Simulation summary

Task: estimate the PBEsol result for cubic CaWF6 in Fm-3m.
Answer: volume 18.6 Å³/atom

Q: What does LDA give for HfZr4N5 in I4/mmm (-2.4% biaxial strain in the (001) plane)?
A: The volume is 11.1 Å³/atom.

Q: What does PBEsol give for trigonal Ti5Mo4 in P-3m1 (+2.4% equibiaxial strain in (10-10))?
A: The volume is 15.8 Å³/atom.

Task: estimate the OFR2 result for trigonal TiNb3CN3 in P3m1 (+0.8% equibiaxial strain in (0001)).
Answer: volume 10.7 Å³/atom